4H-SiC(11-20), clean before adsorbing 3.7 F nm⁻², reaction HF(g) → F(surface) + 1/2 H2(g), 1.07 nm² cell by r2SCAN+rVV10 (remark: this method missed its lab check on metals) → mean reaction energy (from zero up to this coverage) -1.95 eV